First-principles data

When Pd2CoTe2 (space group Ibam) is calculated with phonons alone in PBEsol, at 300 K, with spin-orbit coupling, the electron-phonon resistivity at 300 K (SOC included) is 21.35 uOhm cm and the conduction-electron mean free path at 300 K with spin-orbit effects included is 11.9 nm.
When Pt4CaSi2 (space group P42/mnm) is calculated with phonons alone in PBEsol, at 300 K, with spin-orbit coupling, the electron-phonon resistivity at 300 K (SOC included) is 41.30 uOhm cm and the conduction-electron mean free path at 300 K with spin-orbit effects included is 5.0 nm.
We ran phonons alone in PBEsol, at 300 K, with spin-orbit coupling on ZrRu3C (space group Pm-3m) and found that its electron-phonon resistivity at 300 K (SOC included) is 10.35 uOhm cm and its conduction-electron mean free path at 300 K with spin-orbit effects included is 20.8 nm.
When IrScSi (space group Pnma) is calculated with phonons alone in PBEsol, at 300 K, with spin-orbit coupling, the electron-phonon resistivity at 300 K (SOC included) is 79.53 uOhm cm and the conduction-electron mean free path at 300 K with spin-orbit effects included is 5.4 nm.